Task: estimate the PBEsol+DMFT result for a neutral Cl vacancy (site 2 of 3) in MoS2Cl3 (space group P21/c) (24-atom cell).
Answer: maximum PM-phase persistent d-shell moment 0.987 μ_B and maximum instantaneous local moment of a d shell 1.844 μ_B

Task: estimate the N12 result for the Pt3Pd2(1 1 0) surface (space group I4/mmm) (5.8 Å film).
Answer: DOS within ~0.2 eV of E_F 1.998 states/eV per atom

Q: What does HSE06 hybrid DFT give for the KScSe2(11-20) surface (space group R-3m) (9.9 Å film)?
A: The electron affinity is 2.54 eV.

Q: What does r2SCAN meta-GGA give for WTiO4 (space group Pmc21)?
A: The unit-cell edge length a is 3.900 Å, the b is 9.112 Å, the lattice parameter c is 5.526 Å, the crystal density is 5.001 g/cm3, the nearest-neighbor distance averaged over all atoms is 1.856 Å and the shortest interatomic distance is 1.770 Å.